Calculated properties

We ran PBEsol on W at the coincidence interface of Ir(111) with bcc Ta(110) (interfacial solute density of one atom per 0.77 nm², 6:5 surface cells in coincidence at 19.5°, tantalum layer strained by 0.8% and -1.3%) (remark: not checked against measurements; an idealized interface, with no sites tried inside the Ta) and found that its segregation energy at the most stable site, relative to a substitutional site in bulk Ir (negative = favorable segregation) is 0.11 eV.
When Si at the coincidence-site interface joining Ir(111) to TiN(001) (substitution at the most open Ir site, coverage one solute per 1.02 nm², 16 and 11 surface cells matched, relative rotation 4.3°, TiN strained 3.6% and 0.3%) is calculated with r²SCAN (remark: not checked against measurements; an idealized interface, with no sites tried inside the TiN), the impurity segregation energy with respect to the substitutional position in bulk Ir (negative = attractive) is -0.14 eV.
We ran PBEsol on molybdenum at the Σ3 (112)[1-10] symmetric tilt grain boundary in fcc iridium (A = 0.72 nm² per solute) (remark: the same calculation in r2SCAN missed its lab check) and found that its segregation energy at the most stable site, relative to a substitutional site in bulk Ir (negative = favorable segregation) is 0.08 eV.
When Co impurity at the coincidence interface of (111)-oriented Ir and (0001)-oriented Ti (in place of iridium at 1.2 Å from the interface, solute coverage of one atom per 1.02 nm², 16 surface cells matched to 13, twisted by 13.9°, titanium under 2.7% and 2.7% strain) is calculated with r²SCAN (remark: not checked against measurements; an idealized interface, with no sites tried inside the Ti; the interface's composition is only metastable; a lower structure may exist), the impurity segregation energy with respect to the substitutional position in bulk Ir (negative = attractive) is 0.06 eV.